Simulation summary

Within transition-state theory on r2SCAN+rVV10, the reaction HfCl4 → HfCl3* + Cl* at a full inhibitor layer of butanethiol (bound by BuSH + OH* → C4H9S* + H2O; 5.6 per nm²), less one molecule per cell, on Cu2O(100) with bridging OH at an areal density of 5.6/nm², standing in for copper's native oxide (1.43 nm² cell, gas at 10 Pa) (remark: not checked against measurements; from a constrained structure, not a true saddle; the top may be a constrained point on the way into the layer; with estimated vibrations) is found to have a log10 of the pre-exponential factor for the reaction from the adsorbed state in s⁻¹ at 250 °C of 12.2 and a log k (base 10, k in s⁻¹) for the surface reaction from the adsorbed state at 250 °C of 4.6.
The reaction WF6 → WF5* + F* at a full inhibitor layer of acetic acid (bound by AcOH + OH* → C2H3O2* + H2O; 5.4 per nm²), less one molecule per cell, on a-Al2O3 (7.2 OH/nm²) (1.11 nm² cell, gas at 10 Pa) was studied in transition-state theory on r2SCAN+rVV10 (remark: not checked against measurements; a higher saddle may lie on the way; a surface atom is drawn up, over an unknown barrier; from a constrained structure, not a true saddle; one patch of a glass that a learned potential made; the reference layer relaxed to a lower form; the slab has a lower form; the top may be a constrained point on the way into the layer; with estimated vibrations), where its log10 of the pre-exponential factor for the reaction from the adsorbed state in s⁻¹ at 400 °C equals 11.0 and its log k (base 10, k in s⁻¹) for the surface reaction from the adsorbed state at 400 °C equals -7.4.